DFT results

Formula, Case, Method, B–O(leaving group) Wiberg bond index, net atomic charge of the boron centre from intrinsic atomic orbitals [e], Intrinsic atomic orbital (IAO) charge of the departing oxygen [e], Wiberg bond order of the B–O bond being formed
the first transition state in the aqueous cleavage of the B-O bond of B(OH)2-OSi(OH)3 (a cluster model of borosilicate glass) by acid hydrolysis with H3O⁺, "2 further explicit waters, etchant at 1 mol/L, associative path; at this point: B-O forms", ωB97M-V/SMD//B3LYP-D4, 0.87, 0.93, -0.89, 0.33